Calculated properties

Formula & Case & Theory & Remark & Result \\
\hline
amorphous ZrSiO4 & reaction Si-O + NH3 → Si-NH2 + H-O of one molecule with one Si-O bond, at one 1.64 Å bond picked as typical, with the attacked Si bonded to 4 O, and the leaving O to 2 Si at an angle of 120° to the bond & r2SCAN+rVV10 & a learned potential made the glass; other bonds change too & ZPVE contribution to the reactant-complex energy (w.r.t. the infinitely separated molecule and glass) 0.15 eV; zero-point energy correction to the reaction energy (relative to the free gas and the empty glass) 0.17 eV \\
amorphous CaMgSi2O6 & reaction Ca-O + NH3 → Ca-NH2 + H-O of one molecule with one Ca-O bond, at one 2.36 Å bond picked as typical, with the attacked Ca bonded to 6 O, and the leaving O to 1 Si, 1 Mg and 1 Ca at angles of 104° and 129° to the bond & r2SCAN+rVV10 & a learned potential made the glass; other bonds change too & ZPVE contribution to the reactant-complex energy (w.r.t. the infinitely separated molecule and glass) 0.15 eV \\
amorphous SiO2 of low density & reaction Si-O + HCl → Si-Cl + H-O of one molecule with one Si-O bond, at one 1.62 Å bond picked as typical, with the attacked Si bonded to 4 O, and the leaving O to 2 Si at an angle of 129° to the bond & r2SCAN+rVV10 & the glass is a bond-switching model & ZPVE contribution to the reactant-complex energy (w.r.t. the infinitely separated molecule and glass) 0.04 eV; ΔZPE‡ relative to the separated gas molecule and glass host 0.11 eV; zero-point energy correction to the reaction energy (relative to the free gas and the empty glass) 0.13 eV \\
amorphous Si2N2O & reaction Si-O + H2S → Si-SH + H-O of one molecule with one Si-O bond, at one 1.64 Å bond picked as typical, with the attacked Si bonded to 1 O and 3 N, and the leaving O to 2 Si at an angle of 114° to the bond & r2SCAN+rVV10 & a learned potential made the glass; other bonds change too & ZPVE contribution to the reactant-complex energy (w.r.t. the infinitely separated molecule and glass) 0.17 eV \\
borophosphosilicate glass (BPSG) with 3 B and 2 P atoms per 14 Si atoms (Si$_{28}$B$_6$P$_4$O$_{75}$ cell) & reaction B-O + H2S → B-SH + H-O of one molecule with one B-O bond, single site picked for low TS energy, d(B–O) = 1.37 Å, attacked B coordination 3 O, leaving O coordination 1 B + 1 Si, ∠B–O–Si = 127° & r2SCAN+rVV10 & the glass is a bond-switching model & ZPVE contribution to the reactant-complex energy (w.r.t. the infinitely separated molecule and glass) 0.08 eV; ΔZPE‡ relative to the separated gas molecule and glass host -0.01 eV; zero-point energy correction to the reaction energy (relative to the free gas and the empty glass) 0.14 eV \\
amorphous GeSe2 & reaction Ge-Se + HBr → Ge-Br + H-Se of one molecule with one Ge-Se bond, at one 2.5 Å bond picked for a low transition state, with the attacked Ge bonded to 3 Se, and the leaving Se to 2 Ge at an angle of 93° to the bond & r2SCAN+rVV10 & a learned potential made the glass & ZPVE contribution to the reactant-complex energy (w.r.t. the infinitely separated molecule and glass) 0.03 eV; ΔZPE‡ relative to the separated gas molecule and glass host -0.02 eV; zero-point energy correction to the reaction energy (relative to the free gas and the empty glass) 0.05 eV \\
amorphous SiOCN with 11% H (modelled as Si40O40N18C10H14) & reaction Si-O + H2S → Si-SH + H-O of one molecule with one Si-O bond, at one 1.66 Å bond picked as typical, with the attacked Si bonded to 2 O, 1 N and 1 C, and the leaving O to 2 Si at an angle of 120° to the bond & r2SCAN+rVV10 & the glass is a bond-switching model & ZPVE contribution to the reactant-complex energy (w.r.t. the infinitely separated molecule and glass) 0.10 eV \\
amorphous-phase ZnSnO$_3$ & reaction Sn-O + HF → Sn-F + H-O of one molecule with one Sn-O bond, for one 2.05 Å Sn–O bond chosen for its low-energy transition state, attacked Sn coordinated by 6 O, leaving O by 3 Sn, Sn–O–Sn angles 109° and 144° to that bond & r2SCAN+rVV10 & a learned potential made the glass; the energy may include a settling of the glass & ZPVE contribution to the reactant-complex energy (w.r.t. the infinitely separated molecule and glass) 0.07 eV \\
bridged organosilica glass (SiCOH) with 25% CH$_2$ and 75% O bridges (simulated as Si$_{32}$C$_{16}$O$_{48}$H$_{32}$) & reaction Si-C + H2S → Si-SH + H-C of one molecule with one Si-C bond, attack on Si bonded to 2 O and 2 C, cleaving one typical 1.85 Å bond to C that carries 2 H and 2 Si, at 110°, 110° and 111° to that bond & r2SCAN+rVV10 & the glass is a bond-switching model & ZPVE contribution to the reactant-complex energy (w.r.t. the infinitely separated molecule and glass) 0.06 eV; ΔZPE‡ relative to the separated gas molecule and glass host 0.03 eV; zero-point energy correction to the reaction energy (relative to the free gas and the empty glass) 0.15 eV \\